KRb3I4Br2Cl2 in P1, no. 1
functional: MGGAC
remark: doubtful
hole mass (harmonic mean over directions): 2.420 m_e

RbYSeTe in R3m, no. 160
functional: r²SCAN
hole mass (harmonic mean over directions): 0.429 m_e

MgCd4S5 in R3m, no. 160
functional: GGA-PBEsol
hole mass (harmonic mean over directions): 0.369 m_e
shear modulus (Hill average): 17.66 GPa
Young's modulus (Hill average): 48.29 GPa
elastic constant C11: 90.30 GPa
elastic constant C12: 48.74 GPa

Rb2KAt3 in P-3m1
functional: GGA-PBEsol
hole mass (harmonic mean over directions): 0.834 m_e
shear modulus (Hill average): 4.81 GPa
Young's modulus (Hill average): 12.50 GPa
elastic constant C11: 16.55 GPa
elastic constant C12: 5.72 GPa